DFT results

Formula, Space group, Case, Functional, Surface energy [J/m²]
TiVMoCo, F-43m, "(110) facet, 8.4 Å thin film", MACE-MPA-0 (machine-learned potential), 2.35
Ca₂PtAu, Amm2, "(010) facet, 7.8 Å thin film", GGA-PBEsol, 0.94